Simulation summary

AlVSe₂S₂ (space group Pm), superlattice with 1/1 periodicity | PBE+D3(BJ) | mean Se–neighbor distance (3 nearest neighbors): 2.530 Å | mean S–neighbor distance (3 nearest neighbors): 2.338 Å
HfZrS2TeSe (space group Pm), 1 + 1 superlattice | PBE+D3(BJ) | mean Se–neighbor distance (3 nearest neighbors): 2.687 Å | mean Te–neighbor distance (3 nearest neighbors): 2.885 Å
HfZrSeSTe₂ (space group Pm), superlattice with 2/2 periodicity | PBE+D3(BJ) | mean Se–neighbor distance (3 nearest neighbors): 2.660 Å | mean S–neighbor distance (3 nearest neighbors): 2.540 Å
ZrSnSe2S2 (space group Cmm2), 4 + 4 superlattice | PBEsol | mean Se–neighbor distance (3 nearest neighbors): 2.656 Å
PdNiSe4 (space group P2/m) | PBEsol | mean Se–neighbor distance (3 nearest neighbors): 2.450 Å
ZrSnSe₄ (space group P2/m) | PBE+D3(BJ) | mean Se–neighbor distance (3 nearest neighbors): 2.719 Å
SnPtSe₂S₂ (space group P2/m), superlattice with 4/4 periodicity | rev-vdW-DF2 | mean Se–neighbor distance (3 nearest neighbors): 2.616 Å | mean S–neighbor distance (3 nearest neighbors): 2.520 Å
Sb₄S₂TeSeI₄ (space group Pm), superlattice with 2/2 periodicity | PBE+D3(BJ) | mean Se–neighbor distance (3 nearest neighbors): 2.748 Å | mean Te–neighbor distance (3 nearest neighbors): 2.915 Å